Computed values

| Formula | Symmetry | System | Theory | Calculated band gap [eV] |
|---|---|---|---|---|
| PbHg3TeSe3 | No. 8 | cell parameters taken from CdHg3TeSe3 | evGW0@r²SCAN | 1.49 |
| Hf2N2S | Immm | - | LDA | 1.93 |